First-principles data

PBEsol predicts that Mn substituting for Cr (site 2 of 2) in CaCr2Se4 (P2/m) (1 in 8) has a net spin moment of the cell of 25 μB and a largest spin moment on one atom of 3.739 μB.